First-principles data

| Compound | Method | Remark | log10(kf/s⁻¹) at 200 °C | log10(kf/s⁻¹) at 300 °C | log10(kf/s⁻¹) at 400 °C | log10(k_rev/s⁻¹) at 300 °C, per site at unit coverages |
|---|---|---|---|---|---|---|
| CCCHO* → CCCO* + H* on Rh(100) | harmonic transition-state theory on rev-vdW-DF2 | this method missed its lab check on barriers | 5.5 | 7.1 | 8.2 | 5.8 |